DFT results

Cd5ZnS6 in Pm, neutral cadmium vacancy defect (site 5 of 5), 24 atoms per supercell
functional: r²SCAN
remark: doubtful: the moment doesn't fit the electron count, so bands are partly filled on this k-mesh
calculated maximum gap around the Fermi energy: 1.540 eV
calculated HOMO-LUMO gap: 0.000 eV

CdNiC2O6 in R-3, cobalt at the nickel position, substitution level 1/7
functional: GAM
remark: doubtful
calculated maximum gap around the Fermi energy: 0.697 eV